First-principles data

We ran ωB97M-V//PBE0-D3(BJ) on the gas-phase reaction SiH2(NMe2)2 → SiH3(NMe2) + MeN=CH2 (remark: not checked against measurements) and found that its one-step enthalpy of the transition state relative to the reactants at 298 K is 294.7 kJ/mol, its ΔG‡ (298 K, 1 bar), one step is 298 kJ/mol, its ΔG‡ (500 K, 1 bar), one step is 299 kJ/mol and its ΔG‡ (700 K, 1 bar), one step is 301 kJ/mol.
When the gas-phase reaction TaF5 + NH3 → TaF4(NH2) + HF is calculated with PBE0-D3(BJ) (remark: not checked against measurements; the saddle lies below the separated products; the barrier from the reactants' complex may be much higher), the HTS − ΣH(separated reactants) at 298 K, one step is 39.9 kJ/mol and the Eyring activation entropy of one step at 298 K and 1 bar, with separated reactants as reference is -140 J/(mol K).